r2SCAN meta-GGA gives an In atom (bonded to 6 O; 3.56 Å from the defect) at an O vacancy holding one H (charge +1; as H on metal; the missing O was bonded to 1 In, 1 Ga and 2 Zn; nearest metals Ga at 1.9 Å, Zn at 2.1 Å, Zn at 2.5 Å, In at 2.6 Å and Ga at 3.5 Å) in amorphous phase of InGaZnO4 (3 K/ps quench) (remark: not checked against measurements; a learned potential made the glass; without the cell's charged background, about 0.2 eV higher per unit of positive charge; with the core hole its sign may differ) a ΔE_B(In 1s, initial state) with respect to the pristine-film In average of -0.45 eV and an In 1s binding energy shift in the initial-state approximation, relative to the same atom without the defect of -0.06 eV.